With transition-state theory on optB88-vdW//r²SCAN+rVV10 (no better than guessing on published processes), we obtain for the initial uptake of bis(ethylcyclopentadienyl)ruthenium after the inhibitor (dimethylamino)trimethylsilane (100 Pa; a layer with a one-molecule gap in each cell wherever it stays) on bare Ru(0001) surface relative to amorphous HfO₂ with 6.7 OH nm⁻² (gas-phase precursor at a pressure of 10 Pa) (remark: r2SCAN+rVV10 missed its lab check on sticking probabilities; first steps on ideal surfaces, not a film's selectivity; one patch of a glass that a learned potential made; this approach missed its lab check on selectivity; uptake on HfO2 is rough; uptake on Ru(0001) may be too high) a log10 of the uptake rate on Ru(0001) over that on HfO2 (250 °C) of 16.3.
Calculations on gaseous Zr(OEt)4 (name: tetraethoxozirconium) with ωB97M-V//ωB97X-D3(BJ) (remark: the ion is at best metastable) yield a Zr 4d share of the extra electron's orbital in the relaxed anion of 61 %, a Zr 5s share of the extra electron's orbital in the relaxed anion of 29 %, a O 2p share of the extra electron's orbital in the relaxed anion of 5 % and a root-mean-square radius of the extra electron's orbital in the relaxed anion of 2.0 Å.
With HSE06 + transition-state theory with a kT/h prefactor, we obtain for normal O site near the interface of an amorphous Al₂O₃ film on amorphous InGa₃Zn₂O₈ (0.7 Å into the amorphous Al2O3 from interface 1, total charge +1, reaction: O-H → H on another O, sought towards the channel's middle) (remark: one path at one site in one model; not checked against measurements) a log10 of the zero-point-corrected reverse rate per second (at 125 °C) of -5.7 and a log10 of the zero-point-corrected reverse rate per second (at 400 °C) of 2.1.
Calculations on the gas-phase reaction GaMe2I → GaMe2 + I with a collision-limit estimate on ωB97M-V//PBE0-D3(BJ) (remark: not checked against measurements) yield a log10 of an upper bound on the high-pressure rate constant in s⁻¹ (200 °C) of -18.7, a log10 of an upper bound on the high-pressure rate constant in s⁻¹ (300 °C) of -12.6 and a log10 of an upper bound on the high-pressure rate constant in s⁻¹ (400 °C) of -8.3.